We ran r2SCAN on W3MoB4 (space group Amm2) and found that its net magnetic moment μ is 0.00 μ_B/atom.